Simulation summary

evGW0@r²SCAN run on hexagonal ordered InTe0.5Se0.5 in P63mc finished: theoretical bandgap = 1.1 eV
evGW0@PBEsol run on rhombohedral Ba2SrTa2O8 in R-3m finished: theoretical minimum direct band gap = 6.243 eV
MACE-MPA-0 (machine-learned potential) run on ZrCo5Al2 in R-3m finished: elastic tensor component C44 = 55.65 GPa, Poisson's ratio (Hill) = 0.347, polycrystalline longitudinal sound velocity = 6.313 km s⁻¹, aggregate shear-wave velocity VS = 3.059 km s⁻¹, Debye temperature ΘD from the average sound velocity = 438.3 K
GGA-PBEsol run on orthorhombic V2Cu3Ni3 in Pmmm finished: formation enthalpy = 0.1 eV/atom
HSE run on tetragonal Sr4Bi2S in I4/mmm finished: effective mass of electrons = 0.09 m0
GGA-PBEsol run on orthorhombic ordered Ge0.5Si0.5O2 in C2221, under biaxial strain of +0.5% in the (010) plane finished: static dielectric constant ε0 = 5
GGA-PBEsol run on orthorhombic TiAl3Cu12 in Fmm2, ε_[100] = +0.5%, uniaxial finished: density of states N(E) averaged over approximately EF ± 0.4 eV = 0.318 states/eV per atom, strain energy = 0.182 meV atom⁻¹, tension-positive uniaxial stress = 1.148 GPa
r²SCAN+D3(BJ) run on monoclinic CBr3F3Si in C2/m finished: V/N = 24 Å^3/atom